With HSE, we obtain for a hafnium–oxygen divacancy (VHf–VO) in ferroelectric orthorhombic HfO₂ (remark: v_Hf–v_O(-6) may not be converged) a metastable (5−/6−) transition level above the valence band of 5.71 eV and a metastable (5−/6−) transition level below the conduction band of 0.37 eV.